Calculated properties

## alpha-Co (space group P6<sub>3</sub>/mmc, no. 194), uniaxially strained by +2% along [0001], zero transverse strain
DFT-LDA results
N(E) within ~0.2 eV of E<sub>F</sub>: 0.924 states/eV per atom
average Fermi velocity: 3.564 10⁵ m/s
near-E<sub>F</sub> spin polarization: -55.61 %
largest single-site spin moment (m<sub>max</sub>): 1.545 Bohr magnetons
measured: unstrained Co (P63/mmc): ordered moment = 1.72 μB (for Co, 0 K, neutron diffraction)

## L12 TaAl<sub>3</sub>
DFT (PBE) results
N(E) within ~0.2 eV of E<sub>F</sub>: 0.558 states/eV per atom
average Fermi velocity: 5.641 10⁵ m/s

## HfZrSi2 (space group Pmc21), +1.2% shear strain between [001] and [010]
r2SCAN meta-GGA results
N(E) within ~0.2 eV of E<sub>F</sub>: 0.229 states/eV per atom

## CaV2As2 (space group P-3m1), +1.5% biaxial strain in the (0001) plane, other dimensions held
DFT (PBE) results
N(E) within ~0.2 eV of E<sub>F</sub>: 0.506 states/eV per atom
elastic strain energy: 5.545 meV per atom
mean in-plane stress σ<sub>∥</sub> (positive = tensile): 3.006 GPa